Simulation summary

| formula | space group | system | functional | result |
|---|---|---|---|---|
| ReSSe | - | sheet | DFT (PBE) | work function φ 4.2 eV |
| Ni2InSb | Pmn21 | -1.5% uniaxial strain along [001] | DFT-LDA | theoretical bandgap energy 0.0 eV |